hydroxylated (010) face of beta-Ga2O3 bearing 5.8 terminal and 5.8 bridging OH groups per square nanometer, C atom (in C2H6GaO; bonded to 3 H and Ga) of the adsorbed product of the step O-GaMe2* + N2O → O-GaMe(OMe)* + N2 (earlier: GaMe3 binds at O-H and loses Me as CH4), adsorbate coverage of 0.73 per nm²; r2SCAN+rVV10 (remark: the product may have lower forms); length of the C–H bond 1.09 Å; length of the C–Ga bond 1.94 Å; vertical distance above the highest heavy atom of the adsorbate-free surface 1.5 Å
amorphous Al2O3 with 7.2 OH groups/nm², C atom (bonded to 2 H, N and C; one of 4 alike) of intact adsorbed Zr(NEtMe)4, adsorbate coverage of 0.45 per nm²; r2SCAN+rVV10 (remark: one small patch, and a learned potential made the glass; the surface is metastable, as it has a lower form; at best metastable, as a reacted form is lower; a bond of the surface opens); length of the C–H bond 1.10 Å; length of the C–N bond 1.48 Å; bond length d(C-C) 1.51 Å; vertical distance above the highest heavy atom of the adsorbate-free surface 0.8 Å
clean TiN(100), C atom (in C6H14N; bonded to H, N and 2 C; one of 2 alike) of the adsorbed product of the step SiH3(NiPr2) → SiH3* + NiPr2*, adsorbate coverage of 0.86 per nm²; r2SCAN+rVV10 (remark: the product may have lower forms); length of the C–H bond 1.10 Å; length of the C–N bond 1.47 Å; bond length d(C-C) 1.53 Å; vertical distance above the highest heavy atom of the adsorbate-free surface 3.1 Å
fluorinated m-HfO2(-111) at a coverage of 18.3 F atoms nm⁻², C atom (in CH4, which has no bond to the surface; bonded to 4 H) of reacted AlHMe2 (split into CH3Al (on F) and CH4 (with no bond to the surface)), adsorbate coverage of 0.76 per nm²; r2SCAN+rVV10 (remark: the surface is metastable, as it has a lower form; other products may be lower); length of the C–H bond 1.09 Å; vertical distance above the highest heavy atom of the adsorbate-free surface 1.7 Å
clean Cu(111), C atom (bonded to 2 H and 2 C; one of 4 alike) of intact adsorbed HexSH, adsorbate coverage of 0.67 per nm²; r2SCAN+rVV10; length of the C–H bond 1.10 Å; bond length d(C-C) 1.52 Å; vertical distance above the highest heavy atom of the adsorbate-free surface 3.4 Å